Calculated properties

LDA predicts that InB2N3 (space group Fmm2) (remark: doubtful: it includes the strain energy of another functional's geometry) has an E_form of -0.53 eV per atom.